First-principles data

Task: estimate the DD-PBE0 on HSE06 geometries result for Zr on La's site in hexagonal La2O3 [P-3m1] (charge 0, spin 1/2, about Cs symmetry, nucleus: La with 7 O at 2.37 to 2.78 Å, 3.53 Å from the atom with the most spin, mean of 2 alike) (remark: hardly checked against measurements for such a metal; this charge is never the stable one; the isotropic part lacks core polarization).
Answer: isotropic ¹³⁹La hyperfine coupling a -10.2 MHz and axial ¹³⁹La hyperfine coupling b (A∥ = a + 2b) 0.99 MHz

Q: What does PBEsol on HSE06 geometries give for a defect pair of a La atom occupying a Zr lattice site and a N atom occupying an O lattice site in ZrHfO₄ [Pc, #7] (polar orthorhombic phase, Hf and Zr in alternate (001) planes, charge +1, spin 1/2, on the O site with 2 Hf and 2 Zr at a mean 2.19 Å, about C1 symmetry, nucleus: La with 7 O at 2.26 to 2.73 Å and 1 N at 2.67 Å, part of the defect, 2.67 Å from the atom with the most spin) (remark: the isotropic part lacks core polarization)?
A: The isotropic ¹³⁹La hyperfine coupling a is -6.29 MHz and the axial ¹³⁹La hyperfine coupling b (A∥ = a + 2b) is -2.28 MHz.

Q: What does DD-PBE0 on HSE06 geometries give for a defect pair of a La atom occupying a Hf lattice site and a Sc atom occupying a Hf lattice site in m-HfO₂ (charge -1, spin 1/2, about C1 symmetry, nucleus: La with 7 O at 2.23 to 2.47 Å, part of the defect, 2.35 Å from the atom with the most spin) (remark: this charge is never the stable one; the isotropic part lacks core polarization)?
A: The isotropic ¹³⁹La hyperfine coupling a is 144 MHz and the axial ¹³⁹La hyperfine coupling b (A∥ = a + 2b) is 38.4 MHz.

Task: estimate the DD-PBE0 on HSE06 geometries result for La on Al's site next to interstitial Cu in α-Al2O3 [R-3c] (charge +3, spin 1, about C1 symmetry, nucleus: La with 9 O at 2.12 to 2.89 Å, part of the defect, 4.09 Å from the atom with the most spin) (remark: hardly checked against measurements for such a metal; the isotropic part lacks core polarization).
Answer: isotropic ¹³⁹La hyperfine coupling a 4.91 MHz and axial ¹³⁹La hyperfine coupling b (A∥ = a + 2b) 2.61 MHz